Calculated properties

Al4W3 (I4/mmm); r²SCAN; mean interband ε2 from 800 to 2500 nm: 24
Hf5TiC5 (C2/m); r²SCAN; mean interband ε2 from 800 to 2500 nm: 20
V2CuAu (P4mm); r²SCAN; mean interband ε2 from 800 to 2500 nm: 32
Al3Ag2Ca (P6/mmm); r²SCAN; mean interband ε2 from 800 to 2500 nm: 24
Ga4Ir2Ru (I4/mmm); r²SCAN; mean interband ε2 from 800 to 2500 nm: 37
Ca2Pd6B (P4/mmm); r²SCAN; mean interband ε2 from 800 to 2500 nm: 28
LaRhIn (C2/m); r²SCAN; mean interband ε2 from 800 to 2500 nm: 30
PtYLiGe2 (I-4m2); r²SCAN; mean interband ε2 from 800 to 2500 nm: 27
PdCo2 (I4/mmm); r²SCAN; mean interband ε2 from 800 to 2500 nm: 44
Pt2Ru3Y8 (Cmmm); r²SCAN; mean interband ε2 from 800 to 2500 nm: 32
PtCu3Au4 (C2/m); r²SCAN; mean interband ε2 from 800 to 2500 nm: 34
Ga3Zn3Sc2 (Pmmm); r²SCAN; mean interband ε2 from 800 to 2500 nm: 26
PtPd3 (I4/mmm); r²SCAN; mean interband ε2 from 800 to 2500 nm: 49
PtTc3 (P63/mmc); r²SCAN; mean interband ε2 from 800 to 2500 nm: 48
Ga2Pt4Ca (P42/mnm); r²SCAN; mean interband ε2 from 800 to 2500 nm: 21
In2CuTi (P4/mmm); r²SCAN; mean interband ε2 from 800 to 2500 nm: 24
Zn3AuNi2Zr3 (P-62m); r²SCAN; mean interband ε2 from 800 to 2500 nm: 31
Y8Si3Te3Se (R-3m); r²SCAN+rVV10; mean interband ε2 from 800 to 2500 nm: 14
Sn2Ir2Ca2B (C2/m); r²SCAN; mean interband ε2 from 800 to 2500 nm: 21
W4Mo4Cr (Fmmm); r²SCAN; mean interband ε2 from 800 to 2500 nm: 26
IrCoBa2 (R3m); r²SCAN+rVV10; mean interband ε2 from 800 to 2500 nm: 20
Rh2CoFe (P4/mmm); r²SCAN; mean interband ε2 from 800 to 2500 nm: 38
In2PdPr (I4mm); r²SCAN; mean interband ε2 from 800 to 2500 nm: 38
Mn3V3Si2 (R32); r²SCAN; mean interband ε2 from 800 to 2500 nm: 39
La2PdAl6Si4 (R-3m); r²SCAN; mean interband ε2 from 800 to 2500 nm: 19
ZnPt2TiCa (I-4m2); r²SCAN; mean interband ε2 from 800 to 2500 nm: 27
Y3GeO2 (Immm); r²SCAN; mean interband ε2 from 800 to 2500 nm: 12
Pt3SnBi2 (Cmcm); r²SCAN; mean interband ε2 from 800 to 2500 nm: 65
Re2Th2Si2C (C2/m); r²SCAN; mean interband ε2 from 800 to 2500 nm: 23
RuTi2 (Cmcm); r²SCAN; mean interband ε2 from 800 to 2500 nm: 35
Rh2LaCa2 (Immm); r²SCAN; mean interband ε2 from 800 to 2500 nm: 26
YHfZn17 (R3m); r²SCAN; mean interband ε2 from 800 to 2500 nm: 45